{"compound": "antifluorite Mg2Sn", "space_group": "Fm-3m", "system": "(111) surface, 11.7 Å film", "method": "GGA-PBEsol", "ionization potential (IP) [eV]": 3.4}